Task: estimate the PET-MAD, by classical dynamics result for Rb2ZrF6 (P-3m1, no. 164) (element: F, temperature: 800, vacancies: 0) (remark: an upper limit).
Answer: log10 of the F tracer diffusivity (or its upper bound) at 800 K in the defect-free crystal from universal MLIP molecular dynamics -8.32 cm²/s and log ionic conductivity log₁₀ σ_F at 800 K, or its upper bound, from universal-potential MD simulations of the ideal crystal -3.42 S/cm

Task: estimate the PET-MAD, by classical dynamics result for orthorhombic perovskite KHgF3 (element: F, temperature: 800, vacancies: 0) (remark: an upper limit).
Answer: log10 of the F tracer diffusivity (or its upper bound) at 800 K in the defect-free crystal from universal MLIP molecular dynamics -6.13 cm²/s and log ionic conductivity log₁₀ σ_F at 800 K, or its upper bound, from universal-potential MD simulations of the ideal crystal -0.94 S/cm

Task: estimate the PET-MAD, by classical dynamics result for Ba2Pb2ZnF10 (I4/mmm) (element: F, temperature: 800, vacancies: 0) (remark: from simulated cells that differ widely).
Answer: log10 of the F tracer diffusivity (or its upper bound) at 800 K in the defect-free crystal from universal MLIP molecular dynamics -6.35 cm²/s, log ionic conductivity log₁₀ σ_F at 800 K, or its upper bound, from universal-potential MD simulations of the ideal crystal -1.27 S/cm and F diffusion activation energy Ea (defect-free crystal, universal MLIP MD) 0.72 eV

Task: estimate the PET-MAD, by classical dynamics result for CsZrSnF7 (P-1, no. 2) (element: F, temperature: 800, vacancies: 0).
Answer: log10 of the F tracer diffusivity (or its upper bound) at 800 K in the defect-free crystal from universal MLIP molecular dynamics -5.30 cm²/s, log ionic conductivity log₁₀ σ_F at 800 K, or its upper bound, from universal-potential MD simulations of the ideal crystal -0.62 S/cm and F diffusion activation energy Ea (defect-free crystal, universal MLIP MD) 0.29 eV